First-principles data

## (110) TiNiGe half-Heusler surface, slab thickness = 7.9 Å
r²SCAN+rVV10 results
EA: 4.12 eV

## (11-20) Zr2W2C3 surface (R-3m, rhombohedral), slab thickness = 4.7 Å
HSE12s results
computed E_gap: 0.00 eV

## (100) InBi3Te4 surface (I4/mmm, tetragonal), slab thickness = 6.4 Å
DFT (PBEsol) results
computed E_gap: 0.00 eV

## BaAg2Al (P63/mmc), (10-10) surface, 11.9 Å film
DFT (r2SCAN) results
mean nearest-neighbour (NN) spacing: 2.860 angstrom
vertical distance between the film's topmost and bottommost nuclei: 10.36 angstrom
shortest interatomic distance: 2.654 angstrom

## (11-20) In5N2PAs2 surface (R3m, rhombohedral), slab thickness = 7.9 Å
DFT (r2SCAN) results
surface energy σ: 0.41 J m-2

## RhAl5 (I4/mcm, tetragonal)
DFT (PBEsol) results
density of electronic states g(E) within roughly 0.4 eV on either side of the Fermi level: 0.343 states/eV per atom

## CaTaNO2 (I4/mcm)
SOGGA results
average electron effective mass: 0.33 m_e

## Rh6In3B2Sn2 (P-62m), neutral Sn vacancy, 26-atom cell
HSEsol results
density of electronic states g(E) within roughly 0.4 eV on either side of the Fermi level: 0.325 states/eV per atom

## (010) laurionite-type SrHOI surface, slab thickness = 8.4 Å
MACE-MPA-0 (machine-learned potential) results
surface energy σ: 0.38 J m-2

## InVO4 (Cmcm)
PBEsol+DMFT results
computed E_gap: 3.88 eV

## weberite Na2NiCrF7
PBEsol+DMFT results
remark: not the ground state
largest paramagnetic-state d-shell local moment at long times: 2.937 μ_B
maximum instantaneous local moment of a d shell: 3.019 μ_B

## (010) Ag2SiTe3 surface (P2_1/c, monoclinic), slab thickness = 7.3 Å
optB88-vdW results
EA: 4.69 eV

## Y4RuIr2 (R-3m, rhombohedral), Ir_i^{×} defect, 28-atom supercell
DFT (r2SCAN) results
maximum change in position of a host atom: 0.027 angstrom

## (100) AgIBr2 surface (C2/m, monoclinic), slab thickness = 7.4 Å
DFT (r2SCAN) results
surface energy σ: 0.09 J m-2

## Mn3GeC (Pm-3m, cubic), Zn_Ge defect, substituted fraction x = 1/7
DFT (PBEsol) results
a-axis length: 3.747 angstrom
average bond length at the dopant site (12 nearest neighbors): 2.687 angstrom
volumetric strain based on volume per atom: 0.281 %

## (110) MgLa2N2 surface (I4/mmm, tetragonal), slab thickness = 10.6 Å
hybrid DFT (HSE06) results
computed E_gap: 0.00 eV

## InGa4P3As2 (I-4m2, tetragonal), V_P^{×} defect (site 2 of 2), 30-atom supercell
hybrid DFT (HSE06) results
computed largest energy gap near the Fermi level: 1.183 eV
computed E_gap (HOMO-LUMO): 0.000 eV

## Ca2Ni (Cmcm), (001) surface, 6.0 Å film
DFT (PBEsol) results
density of electronic states g(E) within roughly 0.2 eV on either side of the Fermi level: 0.667 states/eV per atom

## Mg2RuGa3 (R-3m), neutral Mg vacancy, 24-atom cell
hybrid DFT (HSE06) results
density of electronic states g(E) within roughly 0.4 eV on either side of the Fermi level: 0.337 states/eV per atom

## U2O2Te (I4/mmm, tetragonal)
SevenNet-0 (machine-learned potential) results
heat of formation: -2.29 eV atom⁻¹

## Cr2AsPS8 (Cm, monoclinic)
optB88-vdW results
largest on-site spin moment: 2.930 μ_B

## (100) LaCuZnGa2 surface (I-4m2, tetragonal), slab thickness = 8.5 Å
BEEF-vdW results
remark: doubtful: it includes the strain energy of another functional's geometry
surface energy σ: 1.21 J m-2

## Ge2Si2C (Imm2, orthorhombic)
DFT (PBEsol) results
heat of formation: 0.38 eV atom⁻¹

## (110) Rb2CoO3 surface (Cmce, orthorhombic), slab thickness = 7.8 Å
DFT (r2SCAN) results
remark: not the ground state; doubtful: the cells may be in different spin or electronic states, so their differences needn't come from the stated change
EA: 3.00 eV